Calculated properties

- trigonal Mn2RuC6N6 (#162): LAK (remark: not the ground state) net magnetic moment 0.67 μB per atom